{"formula": "La3Ni7B2", "sg": "R-3m", "xc": "r2SCAN", "La 5d electron count per atom (filled states)": 2.5, "La 5d-band center vs. E_F (occupied states) [eV]": -2.78, "La 4f electron count per atom (filled states)": 0.3, "La 4f-band center vs. E_F (occupied states) [eV]": -2.02, "Ni 3d electron count per atom (filled states)": 8.8, "Ni 3d-band center vs. E_F (occupied states) [eV]": -2.27}
{"formula": "Ca4CrN4", "sg": "Pnma, #62", "xc": "r2SCAN", "volume [Å³/atom]": 16.5}
{"formula": "VCr2Si", "sg": "P42/mmc, #131", "xc": "r2SCAN", "bulk modulus [GPa]": 171}
{"formula": "Au2AgSn", "sg": "Pmmn, #59", "xc": "r2SCAN", "worst-axis ρ_0λ [×10⁻¹⁶ Ω m²]": 15.7}
{"formula": "Na4OsH6", "sg": "R-3c, #167", "xc": "r2SCAN", "electron DOS effective mass [m0]": 1.1, "conduction band effective density of states N_c at 300 K [per cm³]": 3.1e+19, "splitting between the lowest and second-lowest conduction bands [eV]": 0.00, "effective hole mass [m0]": 9.3, "hole density-of-states effective mass [m0]": 20, "N_v at 300 K [per cm³]": 2.2e+21}
{"formula": "Sc2Ni4Ga3", "sg": "Cmce", "xc": "r2SCAN", "Ga 4p electron count per atom (filled states)": 2.6, "Ga 4p-band center vs. E_F (occupied states) [eV]": -3.47}
{"formula": "K2C2", "sg": "I41/acd, #142", "xc": "r2SCAN", "average QTAIM atomic volume of K [Å^3]": 23.3, "average QTAIM atomic volume of C [Å^3]": 25.0}
{"formula": "Zr10VBi5", "sg": "I422, #97", "xc": "r2SCAN", "total magnetic moment per atom [Bohr magnetons per atom]": 0.00}
{"formula": "Ti3O5", "sg": "C2/m, #12", "xc": "r2SCAN+U", "bulk modulus [GPa]": 152}
{"formula": "GaIrO4", "sg": "P21/c", "xc": "r2SCAN", "total magnetic moment per atom [Bohr magnetons per atom]": 0.00}
{"formula": "ordered Hf0.5Ti0.5Zn", "sg": "Fm-3m, #225", "xc": "r2SCAN", "absorption cross section per unit volume of a small sphere in water from 400 to 700 nm [μm²/μm³]": 14, "absorption cross section per unit volume of a small sphere in water from 700 to 1350 nm [μm²/μm³]": 4.4}
{"formula": "PbCeBr6", "sg": "R-3, #148", "xc": "r2SCAN+rVV10", "volume [Å³/atom]": 34.5}
{"formula": "Ta3NbGa2C2", "sg": "P3m1", "xc": "r2SCAN", "average interband ε₂ between 800 and 2500 nm": 24}
{"formula": "Sc3Pd2AuIn3", "sg": "P-62m", "xc": "r2SCAN", "imaginary part of the interband dielectric function at 0.5 eV": 13, "imaginary part of the interband dielectric function at 0.75 eV": 10, "imaginary part of the interband dielectric function at 1 eV": 25, "imaginary part of the interband dielectric function at 1.25 eV": 42, "imaginary part of the interband dielectric function at 1.5 eV": 36, "imaginary part of the interband dielectric function at 2 eV": 24}
{"formula": "FeCoP2", "sg": "Pmn21, #31", "xc": "r2SCAN", "volume [Å³/atom]": 11.2}
{"formula": "Sr4Ca3", "sg": "Immm, #71", "xc": "r2SCAN", "C44 [GPa]": 16.6, "C55 [GPa]": 15.6, "C66 [GPa]": 16.2}
{"formula": "AgHg2O2(NO3)", "sg": "Pnma, #62", "xc": "r2SCAN+rVV10", "electron effective mass along [010] [m0]": 0.40, "electron m* (∥ c) [m0]": 0.55, "electron effective mass along a [m0]": 2.1}
{"formula": "Sr2H3Cl", "sg": "P-3m1", "xc": "r2SCAN shifted to the HSE06 gap", "direct-transition absorption onset at α = 1 × 10⁴ cm⁻¹ [eV]": 3.62, "calculated E_onset − E_g [eV]": 0.64, "direct-transition absorption onset at α = 10 × 10⁴ cm⁻¹ [eV]": 3.97, "optical absorption coefficient for vertical transitions at a wavelength of 589 nm [per μm]": 0.00, "ideal solar cell efficiency for a 0.5 μm thick absorber with direct absorption only [%]": 2.0}
{"formula": "Mg4Ga2N", "sg": "I41/amd, #141", "xc": "r2SCAN", "real relative permittivity (n² − k²) at 633 nm": 9.6, "absorptive part ε_2 of the complex permittivity for 633 nm light": 26}
{"formula": "Nd2ReC2", "sg": "Pnma", "xc": "r2SCAN", "N(E_F) [per eV per atom]": 0.38}
{"formula": "Hf2MnPd", "sg": "Fm-3m", "xc": "r2SCAN", "imaginary part of the interband dielectric function at 3 eV": 13, "imaginary part of the interband dielectric function at 5 eV": 8.1}
{"formula": "Cu7Zn3", "sg": "C2/m, #12", "xc": "r2SCAN", "unscreened intraband plasma energy [eV]": 9.00, "minimum principal-axis bare plasma energy ħω_p,min [eV]": 8.90, "ħω of the lowest plasmon [eV]": 10.51, "plasmonic figure of merit −ε′/ε″ at 633 nm": 5.4, "absorptance averaged over the solar spectrum in the opaque limit [%]": 16, "daylight transmittance of a 10 nm film [%]": 53}
{"formula": "MgPd2PtO6", "sg": "Cmmm, #65", "xc": "r2SCAN", "bulk modulus [GPa]": 196}
{"formula": "CuNiF4", "sg": "Cmmm", "xc": "r2SCAN+U", "conduction-band effective mass [m0]": 2.20}